DFT results

Sr3ScIn12 (P4/mmm), neutral Sc-on-Sr antisite (site 2 of 2), 32-atom cell / GGA-PBEsol / electronic density of states near the Fermi level (within about 0.4 eV): 0.519 states/eV per atom
Hf3AlN (Cmcm, orthorhombic), Bi dopant on a Hf site (15-fold site), 1 of 18 replaced / OFR2 (remark: doubtful: it includes the strain energy of another functional's geometry) / energy of substitution: 3.26 eV
ordered GaSe0.5S0.5, Sb dopant on a Se site in a sheet, 1 of 8 replaced / GGA-PBEsol / E_vac − E_CBM: 5.49 eV
ordered AgTlS1.5Se0.5 (P1, triclinic) / MS1 / calculated bandgap: 0.00 eV
Nb3V2N5 (P-6m2) / HSE12s / electronic density of states near the Fermi level (within about 0.4 eV): 0.074 states/eV per atom
Pt5Ni4, (001) film, about 8 Å thick ({210} on the underlying cubic axes), with Au for the outermost Ni / GGA-PBEsol / magnetization M: 0.26 μB per atom
ScIn2N3 (P3m1, trigonal), neutral Sc-on-In antisite (site 1 of 2), vs. pure elements, 24 atoms/cell / GGA-PBEsol / formation energy: -3.38 eV
W3Ni2Al3 (P-62m, hexagonal) / HSE / electronic density of states near the Fermi level (within about 0.4 eV): 0.592 states/eV per atom
CaYPd4Al2 (P-6m2), (11-20) surface, 8.6 Å film / mBEEF (remark: doubtful: it includes the strain energy of another functional's geometry) / surface energy γ: 1.24 J/m^2
BaCdOS (P63mc, hexagonal) / SevenNet-0 (machine-learned potential) / softest optical mode frequency at q = 0 (negative if unstable): 42.72 cm-1
Ca2MgTe2S (Immm, orthorhombic) / HSE / mean bond length at the Te site for 6-fold coordination: 3.084 Å
Rb4AuBr3 (Cmmm, orthorhombic), neutral interstitial Br, supercell of 32 atoms / r2SCAN+D3(BJ)-ATM / total spin moment per cell: 1 μ_B / largest on-site spin moment: 0.182 μ_B
LiAuP2 (C2/m, monoclinic), (010) surface plane, t_film = 14.5 Å / r²SCAN / surface energy γ: 0.84 J/m^2
TaMn2Ge (Fm-3m, cubic), (110) surface plane, t_film = 8.3 Å / WC / calculated bandgap: 0.00 eV
Mo4Cr3WMn4Al4 (P-43m) / r²SCAN (remark: doubtful: the cell isn't fully relaxed) / electronic density of states near the Fermi level (within about 0.4 eV): 0.716 states/eV per atom / spin polarization ratio near the Fermi energy: -21.39 % / largest on-site spin moment: 2.673 μ_B / E_mix (ref. MoCrMnAl and MoWMnAl, both F-43m): 27.17 meV/atom
KCd2F5 (Immm), (100) surface, 3.5 Å film / GGA-PBEsol / E_vac − E_VBM: 6.95 eV
Sc2RhGa8 (Cmmm, orthorhombic), neutral vacant Ga site (site 2 of 3), supercell of 33 atoms / HSE / electronic density of states near the Fermi level (within about 0.4 eV): 0.285 states/eV per atom
YZrZn4 (F-43m, cubic), neutral vacant Y site, vs. pure elements, 24 atoms/cell / LDA (remark: doubtful: it includes the strain energy of another functional's geometry) / formation energy: 2.32 eV
Sr4SnP (P4/mmm), (101) surface, 4.4 Å film / r²SCAN / surface energy γ: 0.44 J/m^2
KTe3O6F (R-3, rhombohedral), neutral interstitial O, supercell of 44 atoms / r²SCAN / maximum host-atom displacement: 0.455 Å
gamma-Li3PS4 / PBE0 / calculated max. energy gap near EF: 4.660 eV / calculated energy separation between the highest filled and lowest empty states: 4.660 eV
Pd7Ni (Fm-3m), Pt substituting for Ni, 1 in 4 / GGA-PBEsol / electronic density of states near the Fermi level (within about 0.4 eV): 1.635 states/eV per atom / spin polarization ratio near the Fermi energy: -22.32 % / largest on-site spin moment: 0.958 μ_B
TaIr3 (R-3m, rhombohedral) / r²SCAN / a-axis length: 5.533 Å / cell length c: 20.12 Å
Zr4ZnO2 (P21/m, monoclinic), neutral vacant Zr site (3-fold site), vs. pure elements, 28 atoms/cell / HSE (remark: doubtful: it includes the strain energy of another functional's geometry) / formation energy: 1.05 eV